Simulation summary

When La4Co3FeO12 (P-1, triclinic) is calculated with r2SCAN+U, the total magnetic moment per atom is 0.00 μB per atom.

We ran r2SCAN+rVV10 on Rb6I5 (C2/m, monoclinic) and found that its total magnetic moment per atom is 0.00 μB per atom.

We ran r2SCAN meta-GGA on NiPd2Pt9 (P4/mmm, tetragonal) and found that its total magnetic moment per atom is 0.00 μB per atom.

When BaSr2Ga2 (Cmc21) is calculated with r2SCAN+rVV10, the total magnetic moment per atom is 0.00 μB per atom.

When CrMnFeGe (I-4m2, tetragonal) is calculated with r2SCAN meta-GGA, the total magnetic moment per atom is 0.69 μB per atom.

We ran r2SCAN meta-GGA on La4PdPt (P4/mcc) and found that its total magnetic moment per atom is 0.00 μB per atom.

We ran r2SCAN+rVV10 on RbAuNpSe3 (Cmcm, orthorhombic) and found that its total magnetic moment per atom is 0.00 μB per atom.

When Sr4Cr3O10 (Cmce) is calculated with r2SCAN+U, the total magnetic moment per atom is 0.00 μB per atom.

When Ba2Sr6Ca (C2/m, monoclinic) is calculated with r2SCAN meta-GGA, the total magnetic moment per atom is 0.01 μB per atom.

When (O2)RhF6 (P-1) is calculated with r2SCAN+rVV10, the total magnetic moment per atom is 0.11 μB per atom.

When Sr5Si2As (I4/mcm) is calculated with r2SCAN meta-GGA, the total magnetic moment per atom is 0.00 μB per atom.

When K2EuCuCl6 (P-1) is calculated with r2SCAN+U+rVV10, the total magnetic moment per atom is 0.60 μB per atom.

We ran r2SCAN meta-GGA on Ba3Mg4Zn4 (I-43m, cubic) and found that its total magnetic moment per atom is 0.00 μB per atom.

When Rb2ScNpS4 (P2/m, monoclinic) is calculated with r2SCAN+rVV10, the total magnetic moment per atom is 0.00 μB per atom.

We ran MS2 on TiNiSb (F-43m, cubic) and found that its total magnetic moment per atom is 0.00 μB per atom.

We ran r2SCAN+rVV10 on ThICl (P2_1/m, monoclinic) and found that its total magnetic moment per atom is 0.00 μB per atom.

We ran r2SCAN+rVV10 on Ba6PdAs2 (C2/m) and found that its total magnetic moment per atom is 0.00 μB per atom.

When Sr6As3O (Cmc21) is calculated with r2SCAN+rVV10, the total magnetic moment per atom is 0.00 μB per atom.

When SrMn2PN2 (P2_1, monoclinic) is calculated with r2SCAN meta-GGA, the total magnetic moment per atom is 0.27 μB per atom.

When C13H9N4S3 (P-1, triclinic) is calculated with r2SCAN+rVV10, the total magnetic moment per atom is 0.00 μB per atom.

When CrAsF (C2/m, monoclinic) is calculated with r2SCAN+rVV10, the total magnetic moment per atom is 0.00 μB per atom.

We ran r2SCAN+rVV10 on Sr5As3 (P6_3/mcm, hexagonal) and found that its total magnetic moment per atom is 0.00 μB per atom.

When K6FeF12 (R-3, rhombohedral) is calculated with r2SCAN+U, the total magnetic moment per atom is 0.11 μB per atom.

When Ca5Sn2As (I4/mcm) is calculated with r2SCAN meta-GGA, the total magnetic moment per atom is 0.00 μB per atom.

When Ba2P (P-3m1, trigonal) is calculated with r2SCAN+rVV10, the total magnetic moment per atom is 0.00 μB per atom.

We ran r2SCAN meta-GGA on La4SbN2 (Cmcm, orthorhombic) and found that its total magnetic moment per atom is 0.00 μB per atom.

We ran r2SCAN meta-GGA on zircon-type YbVO4 and found that its total magnetic moment per atom is 0.17 μB per atom.

We ran r2SCAN+rVV10 on Ba6RhN (C2/m) and found that its total magnetic moment per atom is 0.00 μB per atom.

When TiMn2 (P6_3/mmc, hexagonal) is calculated with DFT (PBE), the total magnetic moment per atom is 0.00 μB per atom.

When LaZnGe (I41md) is calculated with r2SCAN meta-GGA, the total magnetic moment per atom is 0.00 μB per atom.

When Ca5LaN4 (C2/m, monoclinic) is calculated with r2SCAN meta-GGA, the total magnetic moment per atom is 0.00 μB per atom.

When Ca4PuTe5 (I4/mmm) is calculated with r2SCAN+rVV10, the total magnetic moment per atom is 0.60 μB per atom.